Calculated properties

anatase titanium dioxide (space group I4$_{1}$/amd, #141), Ti-site vacancy, charge 0, spin 1, about C1 symmetry, nucleus: O with 2 Ti at 1.80 to 1.82 Å, 3.25 Å from the atom with the most spin by DFT-HSE06 (remark: the state is in doubt) => principal ¹⁷O hyperfine value (smallest in size) -2.58 MHz, principal ¹⁷O hyperfine value (middle in size) -2.61 MHz, principal ¹⁷O hyperfine value (largest in size) -6.52 MHz, core-polarization part of the isotropic ¹⁷O hyperfine coupling 0.85 MHz
gas-phase reaction BH2(vinyl) → BH2 + vinyl by a collision-limit estimate on ωB97M(2)//PBE0-D3(BJ) (remark: not checked against measurements) => log10 of an upper bound on the high-pressure rate constant in s⁻¹ (200 °C) -36.1, log10 of an upper bound on the high-pressure rate constant in s⁻¹ (300 °C) -26.6, log10 of an upper bound on the high-pressure rate constant in s⁻¹ (400 °C) -19.8
amorphous phase of In-Ga-Zn-O with 2:1:1 cation stoichiometry, O atom (bonded to 3 In and 1 Ga at 1.82 to 2.35 Å), undefected host, quenched structure no. 4 by LAK on r²SCAN geometries (remark: such values missed their lab check; a learned potential made the glass) => quadrupole coupling C_Q of ¹⁷O -3.23 MHz
silicon (Si) (space group Fd-3m, #227), Si PKA, one simulation of a primary knock-on atom with 4 bonds to silicon, 0 K cell of 144 atoms, launched with 22.6 eV roughly 3° off [-3-1-1] and 57° from head-on toward a bonded neighbor, launch line passing 0.2 Å from the silicon atom 4.5 Å ahead by r²SCAN molecular dynamics => distance of the struck atom from its site (at 3.63 fs) 0.45 Å, distance of the struck atom from its site (at 5.5 fs) 0.67 Å, distance of the struck atom from its site (at 7.42 fs) 0.90 Å, distance of the struck atom from its site (at 11.45 fs) 1.34 Å, distance of the struck atom from its site (at 16.72 fs) 1.90 Å, distance of the struck atom from its site (at 24.66 fs) 2.68 Å
wurtzite GaN doped with 25% Yb on the cation sites, zero pressure, one Ga$_{36}$Yb$_{12}$N$_{48}$ SQS, single-domain state by DFT (LDA) (remark: the same calculation in r2SCAN+rVV10 missed its lab check) => piezoelectric constant d33 11.0 pm/V, piezoelectric constant d31 -4.7 pm/V, piezoelectric constant d15 -4.3 pm/V, piezoelectric constant d33,f of a clamped film (along c) 6.44 pm/V
Pt(111) (clean surface), surface Pt atom (bonded to 12 Pt; 2.3 Å below the surface's top heavy atom; one of 16 alike) by RPBE ΔSCF on r²SCAN+rVV10 geometries => core-level Pt 4f7/2 binding energy (from the Fermi level, calibrated to one measured line) 71.02 eV, core-level Pt 4f7/2 binding-energy shift (relative to the substrate's own line) -0.04 eV
the reaction Al(N(CH3)2)* + H* → Al* + HN(CH3)2* on Al-terminated Al3Ta(110) by RPBE//rev-vdW-DF2 (remark: a lower minimum lies just before the saddle) => activation barrier from the separately adsorbed reactants 1.00 eV
copper–tantalum neutral-atom pair in isolation, lowest electronic state found, classical scattering, repulsive part of the potential, vs. center-of-mass energy by scalar-relativistic PBE0 (remark: not checked against measurements) => momentum-transfer cross section (at 100 eV) 4.12 Å², momentum-transfer cross section (at 300 eV) 2.69 Å², momentum-transfer cross section (at 1000 eV) 1.57 Å², momentum-transfer cross section (at 3000 eV) 0.888 Å²
CH$_{3}$C(CH$_{2}$)CH$_{3}$ ligand detachment from Sc(CH$_{3}$C(CH$_{2}$)CH$_{3}$)I2* to give ScI$_{2}$* and CH$_{3}$C(CH$_{2}$)CH$_{3}$* on the Al/Sc termination of Al$_{3}$Sc(111) by r²SCAN+rVV10//rev-vdW-DF2 (remark: this method puts whole depositions too far uphill) => reaction energy (each species adsorbed separately) 0.48 eV
magnesium–rhenium neutral-atom pair in isolation, lowest state identified, spin-unrestricted SCF by scalar-relativistic ωB97M-V (remark: unlike r2SCAN's) => net number of unpaired spins (2 Å apart) 5
vacant O site near the boundary between non-crystalline Al$_{2}$O$_{3}$ and non-crystalline InGaZnO$_{4}$, 4.2 Å from interface 2 in a-Al$_{2}$O$_{3}$, coordinated by 3 Al, E$_{F}$ at the a-InGaZnO$_{4}$ VBM, chemical potential referenced to O$_{2}$ molecules by HISS (remark: one site in one model; not converged with the cell's size; not checked against measurements) => formation energy (charge 0) 6.88 eV
[Cu(H$_{2}$O)$_{6}$]²⁺ + C$_{2}$H$_{3}$N$_{3}$ ⇌ [Cu(C$_{2}$H$_{3}$N$_{3}$)(H$_{2}$O)$_{5}$]²⁺ + H$_{2}$O in water, ligand, in any protonation state: 1,2,3-triazole by r²SCAN-D4/SMD//B3LYP-D4 with no outer waters (remark: the same calculation in ωB97M-V/SMD missed its lab check; the method's mean absolute error on like measurements is 8.8 log units) => log10 of the binding constant at 25 °C 4.3